Calculated properties

Within DFT (r2SCAN), orthorhombic PdAu (100) (Pmma, no. 51) is found to have a surface energy of 1.18 J/m2.